Ba₂Pd₄SnSb₃ in C222, orthorhombic / PBEsol+DMFT / largest lasting magnetic moment of any d shell in the paramagnetic regime: 0.024 μB / instantaneous d-shell moment (maximum over sites): 0.673 μB
TiNbO₄ (110) surface in I4₁md, tetragonal, 9.4 Å slab / PBEsol+DMFT / largest lasting magnetic moment of any d shell in the paramagnetic regime: 0.190 μB / instantaneous d-shell moment (maximum over sites): 1.439 μB
BiMnSe₃ (010) surface in P2₁/m, monoclinic, 12.7 Å slab / PBEsol+DMFT / largest lasting magnetic moment of any d shell in the paramagnetic regime: 3.548 μB / instantaneous d-shell moment (maximum over sites): 3.729 μB
Fe5PtPd4 in P4/mmm, Li substituting for Pd (site 1 of 2), 25% Li / PBEsol+DMFT / largest lasting magnetic moment of any d shell in the paramagnetic regime: 2.688 μB / instantaneous d-shell moment (maximum over sites): 2.857 μB
B2 rhodium aluminide, yttrium replacing rhodium, 1-in-16 replacement / PBEsol+DMFT / largest lasting magnetic moment of any d shell in the paramagnetic regime: 0.082 μB / instantaneous d-shell moment (maximum over sites): 1.143 μB
MnPbTeO₆ in P312, trigonal, neutral fluorine interstitial defect, supercell of 27 atoms / PBEsol+DMFT (remark: not the ground state) / largest lasting magnetic moment of any d shell in the paramagnetic regime: 2.937 μB / instantaneous d-shell moment (maximum over sites): 3.152 μB
nickel metavanadate in Amm2, orthorhombic / PBEsol+DMFT / largest lasting magnetic moment of any d shell in the paramagnetic regime: 1.813 μB / instantaneous d-shell moment (maximum over sites): 1.875 μB
FeCo2Ge2 in Pmma / PBEsol+DMFT / largest lasting magnetic moment of any d shell in the paramagnetic regime: 1.963 μB / instantaneous d-shell moment (maximum over sites): 2.380 μB
Sr₃FeN₃ in P6₃/m, hexagonal, barium replacing strontium, 1-in-12 replacement / PBEsol+DMFT / largest lasting magnetic moment of any d shell in the paramagnetic regime: 2.239 μB / instantaneous d-shell moment (maximum over sites): 2.609 μB
Zr₃Fe₃NiGe₂ in P31m, trigonal, aluminum replacing germanium, 1-in-6 replacement / PBEsol+DMFT / largest lasting magnetic moment of any d shell in the paramagnetic regime: 1.465 μB / instantaneous d-shell moment (maximum over sites): 2.232 μB
Li₂FeBr₄ in Cmmm, orthorhombic / PBEsol+DMFT / largest lasting magnetic moment of any d shell in the paramagnetic regime: 3.881 μB / instantaneous d-shell moment (maximum over sites): 3.897 μB
BaYMnS4 in P21/m, K substituting for Ba, 1 in 4 / PBEsol+DMFT / largest lasting magnetic moment of any d shell in the paramagnetic regime: 3.508 μB / instantaneous d-shell moment (maximum over sites): 3.689 μB